compound & symmetry & case & method & lowest zone-centre optic mode frequency (negative when imaginary) [1/cm] \\
\hline
TaW3Mo4 & Pmmm & +1.5% biaxial strain in the (100) plane, other dimensions held & HSE06 & 99.63 \\